Calculated properties

compound  symmetry  theory  shear modulus [GPa]  Young's modulus [GPa]  Poisson ratio  density ρ [g/cm3]  bulk modulus −V(∂P/∂V) [GPa]  elastic anisotropy index Aᵁ
TbNi4Cd  F-43m  DFT-r2SCAN  67.4  175  0.30  9.94  146  0.11